DFT results

Task: estimate the r2SCAN+rVV10 result for Tl₅IF₄ in C2/m.
Answer: electron density-of-states effective mass 0.59 m_0, electron effective density of states (Nc) at 300 K 1.1e+19 per cm³, energy separation to the next conduction band 1.25 eV, hole effective mass 1.1 m_0, m_dh* 5.4 m_0 and VB effective density of states at 300 K 3.1e+20 per cm³